Computed values

| compound | space group | functional | highest polar LO phonon frequency [cm-1] |
|---|---|---|---|
| BaBi2O6 | Fddd | r2SCAN | 578 |
| TlAgS | Pnma | r2SCAN | 265 |